formula, space group, theory, result
monoclinic Sb1 Se2, No. 12, rev-vdW-DF2, formation energy per atom -0.21 eV/atom
orthorhombic As1 Te3 Y4, No. 65, r²SCAN+rVV10, formation energy per atom -1.66 eV/atom
orthorhombic Bi1 C1 Zr3, No. 63, r²SCAN with the coupling to phonons, Sommerfeld constant γ from r2SCAN 7.30 mJ/(mol K²)
monoclinic Nb2 Se1, No. 12, r2SCAN, mass density 7.81 g cm⁻³; energy relative to the most stable decomposition products -21 meV per atom; E_coh 5.75 eV/atom; DOS at EF 0.53 per eV per atom